clean TiN(100) surface, reaction [C2H5S]* + Ru(tmm)(CO)3 → [C2H5S]Ru(tmm)(CO)2* + CO (Ru(tmm)(CO)3 = tricarbonyl(trimethylenemethane)ruthenium) at a full inhibitor layer of diethyl sulfide (bound by Et2S → C2H5S* + C2H5*; 2.2 per nm²), less one molecule per cell,, 1.78 nm² cell; r²SCAN+rVV10 (remark: a spectator ligand has slipped on or left its metal; an unconfirmed saddle); Bader net atomic charge of the reacting S at the saddle point -0.46 e; Bader net atomic charge of the reacting Ru at the saddle point 0.90 e; Bader net atomic charge of the reacting C at the saddle point 1.15 e
W (110), bare, reaction C4H9S* + H2O → BuSH + OH* at a full inhibitor layer of butanethiol (bound by BuSH → C4H9S* + ½ H2; 6.1 per nm²), 1.48 nm² cell; r²SCAN+rVV10; Bader net atomic charge of the reacting S at the saddle point -0.34 e; Bader net atomic charge of the reacting O at the saddle point -1.20 e; Bader net atomic charge of the reacting H at the saddle point 0.31 e